Formula & Theory & W_sep [J m-2] & Shortest distance across the interface [Å] & V_CPD [eV] \\
\hline
Re (10-11) (P63/mmc) covered by In (101) (I4/mmm), coincidence cell 3 & r²SCAN+rVV10 & 2.92 & 2.81 & -1.17 \\